DFT results

Q: What does transition-state theory on r2SCAN+rVV10 (no better than guessing on published processes) give for the initial uptake of MoO2Cl2 after the inhibitor (dimethylamino)trimethylsilane (100 Pa; a layer with a one-molecule gap in each cell wherever it stays) on TiN(111) with a monolayer of O occupying the next N sites and an H:O ratio of 1:3 in that layer, versus amorphous HfO2 with 6.7 OH per nm² (partial pressure of the precursor: 10 Pa) (remark: this method missed its lab check on sticking probabilities; first steps on ideal surfaces, not a film's selectivity; one patch of a glass that a learned potential made; the limits are for a further step that takes 1 s or no time; this approach missed its lab check on selectivity; uptake on oxidised TiN is rough)?
A: The lower-bound estimate of the decadic logarithm of the uptake-rate ratio of oxidised TiN to HfO2 at 250 °C is -1.5 and the log10 of the oxidized-TiN/HfO2 uptake rate ratio, upper limit, at 250 °C is 0.0.